Task: estimate the rev-vdW-DF2 result for PbCdHgZn3Se6 [Cm] (remark: doubtful: it includes the strain energy of another functional's geometry).
Answer: mixing enthalpy with respect to Cm PbCd2Zn3Se6 and Cm PbHg2Zn3Se6 1.988 meV atom⁻¹